First-principles data

According to r2SCAN meta-GGA, Ca2SnSiAs4 (I-4, tetragonal) has an electron effective mass m* of 0.56 m₀.

According to BLYP, SnGe4Se2Te3 (Cm, monoclinic) (remark: doubtful: the gap is so narrow that the bands may be inverted) has an electron effective mass m* of 0.11 m₀.

According to HSE06 hybrid DFT, InAl2GaP2Sb2 (Pm, monoclinic) has an electron effective mass m* of 0.17 m₀.

According to HSEsol+SOC, chalcopyrite LiInS2 has an electron effective mass m* of 0.30 m₀.

According to TASK, PbB2Se2S2 (C2, monoclinic) (remark: doubtful) has an electron effective mass m* of 0.79 m₀.

According to GAM, Na2HfBr6 (C2/m) (remark: doubtful) has an electron effective mass m* of 1.78 m₀.

According to r2SCAN+rVV10, SnBiO2Br (I4mm, tetragonal) has an electron effective mass m* of 0.29 m₀.

According to LAK, CuIn3P2Se2 (P-4m2, tetragonal) has an electron effective mass m* of 0.08 m₀.

At the DFT-LDA level, As4Se4I3Br (Cm, monoclinic) shows an electron effective mass m* of 0.20 m₀.

According to r2SCAN+D3(BJ), CaSnO2 (Pmmn, orthorhombic) has an electron effective mass m* of 0.41 m₀.

According to mBJ, K5AuO2Se (P4/mmm) has an electron effective mass m* of 1.16 m₀.

According to rVV10, CdGe2O2Br2 (C2/m, monoclinic) has an electron effective mass m* of 0.47 m₀.

At the r2SCAN+D3(BJ) level, Sr2LaNbO6 (C2/m, monoclinic) (remark: doubtful) shows an electron effective mass m* of 0.93 m₀.

At the DFT-LDA level, In3Ga3AlP7 (R3m, rhombohedral) shows an electron effective mass m* of 0.09 m₀.

According to HSE06+D3(BJ), SnZr2S2Se4 (C2) has an electron effective mass m* of 0.38 m₀.

According to DFT (PBEsol), LiIn2NbO6 (R3) has an electron effective mass m* of 0.46 m₀.

At the rVV10 level, Mg3NCl2I (Pm, monoclinic) shows an electron effective mass m* of 0.29 m₀.

According to r2SCAN+D3(BJ), Ga4Te5Se (Cm) (remark: doubtful) has an electron effective mass m* of 0.26 m₀.

At the TASK level, Li2PtS2 (Cmc21, orthorhombic) shows an electron effective mass m* of 0.70 m₀.

At the r2SCAN meta-GGA level, KInP2S6 (Imm2, orthorhombic) shows an electron effective mass m* of 0.75 m₀.

At the BLYP level, Cs2PbZn2S4 (C2/m, monoclinic) shows an electron effective mass m* of 0.48 m₀.

At the TASK level, Ga4P2AsSb (P-42m, tetragonal) shows an electron effective mass m* of 0.13 m₀.

At the r2SCAN+rVV10+SOC level, CsNa2InCl6 (R3, rhombohedral) shows an electron effective mass m* of 0.78 m₀.

According to DFT-LDA, MgBe3P2N6 (P1, triclinic) (remark: doubtful) has an electron effective mass m* of 0.68 m₀.

According to r2SCAN meta-GGA, PdPt3S4 (Fmmm, orthorhombic) has an electron effective mass m* of 0.80 m₀.

At the rSCAN level, TlPbTeI (R3m, rhombohedral) shows an electron effective mass m* of 0.57 m₀.

According to vdW-DF, Pb3Hg2S3Te2 (R3m, rhombohedral) (remark: doubtful: the gap is so narrow that the bands may be inverted) has an electron effective mass m* of 0.18 m₀.

According to DFT (PBEsol), LiCd2GaSe4 (I-4, tetragonal) has an electron effective mass m* of 0.13 m₀.

At the HISS+SOC level, MgBePb2P2As2 (P1, triclinic) (remark: doubtful) shows an electron effective mass m* of 0.21 m₀.

According to r2SCAN meta-GGA, Cd4ZnSeTe4 (I-4m2) has an electron effective mass m* of 0.09 m₀.

According to SCAN, Ba2Ag2SeTeCl2 (P4mm, tetragonal) has an electron effective mass m* of 0.28 m₀.

According to r2SCAN meta-GGA, GeHfO3 (R3m, rhombohedral) has an electron effective mass m* of 0.64 m₀.